First-principles data

Formula & Case & Theory & Remark & Mean cation coordination number of N & Mean N bond distance [Å] & Average net Bader charge per N atom [e] & Mean cation coordination number of F & Mean F bond distance [Å] & Average net Bader charge per F atom [e] \\
\hline
freestanding (-111)-oriented monoclinic Hf$_{0.5}$Zr$_{0.5}$O$_2$ (P21/c) thin film with a thickness of 6 cation layers & Hf and Zr in alternate planes, bare, doped with 1 N for O and 1 F for O per 44 Å² cell, dopants in the outermost cation layer & r²SCAN+rVV10 & not checked against measurements & 4 & 2.120 & -1.69 & 2 & 2.170 & -0.78 \\